DFT results

compound, case, theory, remark, result
(-111) face of monoclinic-phase HfO2 hydroxylated to 2.3 terminal and 2.3 bridging OH nm⁻² with 2.3 coadsorbed H2O nm⁻², "C atom (bonded to 2 C and N) of intact adsorbed aniline, surface coverage 0.76 nm⁻²", HSE06 ΔSCF on r²SCAN+rVV10 geometries, "its lab check passed, but had no case like this", "C 1s core ionization energy (relative to the vacuum level of the surface with no adsorbate, calibrated using one experimental peak) 291.11 eV"
(2×2) phase of fcc-site O on Ir(111) at 1/4 ML coverage, "C atom (bonded to 3 C, and to O of the surface) of intact adsorbed (1,3-cyclohexadiene)(methylcyclopentadienyl)iridium, surface coverage 0.98 nm⁻²", r²SCAN ΔSCF on r²SCAN+rVV10 geometries, "its lab check passed, but had no case like this; partly dissociated, with a bond stretched by over 18%; a bond of the surface opens", "binding energy of the C 1s photoemission line (zero at the Fermi level, calibrated using one measured line) 285.35 eV"
"hydroxylated α-Al2O3(0001), with 15.3 bridging OH per nm²", "C atom (in C4H10AlO4; bonded to 3 H and C; one of 2 alike) of the adsorbed product of the step O-AlMe(OiPr)* + O3 → O-Al(OiPr)(OOOMe)* (earlier: AlMe2(OiPr) monomer binds at O-H and loses Me as CH4), coverage 0.73 per nm²", HSE06 ΔSCF on r²SCAN+rVV10 geometries, "its lab check passed, but had no case like this; the product may have lower forms", "C 1s core ionization energy (relative to the vacuum level of the surface with no adsorbate, calibrated using one experimental peak) 288.99 eV"
"silylated SiO2 (α-cristobalite, (101) face) with 2.4 –OSi(CH₃)₃ and 2.4 residual OH per nm²", "C atom (in a molecule with no bond to the surface; bonded to O and 2 C; one of 2 alike) of intact adsorbed 2,2,6,6-tetramethyl-3,5-heptanedione (enol), surface coverage 0.61 nm⁻²", r²SCAN ΔSCF on r²SCAN+rVV10 geometries, "its lab check passed, but had no case like this; one of several forms of this termination", "C 1s core ionization energy (relative to the vacuum level of the surface with no adsorbate, calibrated using one experimental peak) 292.18 eV"
clean monoclinic ZrO2(-111) surface, "C atom (bonded to 2 F and C) of intact adsorbed hexafluorobutadiene, surface coverage 0.75 nm⁻²", HSE06 ΔSCF on r²SCAN+rVV10 geometries, "its lab check passed, but had no case like this; at best metastable, as a reacted form is lower", "C 1s core ionization energy (relative to the vacuum level of the surface with no adsorbate, calibrated using one experimental peak) 294.80 eV"
bare zinc-blende ZnS(110), "C atom (bonded to 3 H and O) of intact adsorbed MeOH, surface coverage 0.82 nm⁻²", HSE06 ΔSCF on r²SCAN+rVV10 geometries, "its lab check passed, but had no case like this", "C 1s core ionization energy (relative to the vacuum level of the surface with no adsorbate, calibrated using one experimental peak) 292.12 eV"
OH-terminated anatase TiO2(001) (4.7 terminal OH nm⁻²), "C atom (bonded to 3 H and C) of intact adsorbed BuNH2, surface coverage 0.78 nm⁻²", r²SCAN ΔSCF on r²SCAN+rVV10 geometries, "the real surface's full reconstruction is left out; at best metastable, as a reacted form is lower", "C 1s core ionization energy (relative to the vacuum level of the surface with no adsorbate, calibrated using one experimental peak) 290.24 eV"
bare wurtzite ZnO(10-10), "C atom (in C5H7O2; bonded to 3 H and C; one of 2 alike) of reacted acetylacetone (enol) (split into C5H7O2 (on Zn) and H (on O)), coverage 0.75 per nm²", PBEsol ΔSCF on r²SCAN+rVV10 geometries, other products may be lower, "C 1s core ionization energy (relative to the vacuum level of the surface with no adsorbate, calibrated using one experimental peak) 290.18 eV"